Simulation summary

Calculations on NbAs [I41md, #109] with PET-OMAD-S (machine-learned potential) yield an arithmetic mean of the Voigt and Reuss shear moduli of 75.11 GPa, a polycrystalline Young's modulus (Hill) of 194.0 GPa, a c11 of 242.4 GPa, a c12 of 147.4 GPa, a c13 of 109.9 GPa and a c33 of 195.8 GPa.
Calculations on HfNi2Si2 [I4/mmm, #139] with DFT-PBE yield a DOS near EF (about ±0.2 eV) of 0.526 states/eV per atom.
Calculations on BiTeCl [P63mc] (+1.5% biaxial strain in the (0001) plane) with PBE+D3(BJ) yield an E_strain of 2.199 meV/atom and an average in-plane stress (tensile positive) of 0.743 GPa.
With MS2, we obtain for a two-dimensional (2D) nanosheet of NbWS2Te2 (isotropic in-plane strain of -0.5%) a DOS near EF (about ±0.2 eV) of 0.654 states/eV per atom.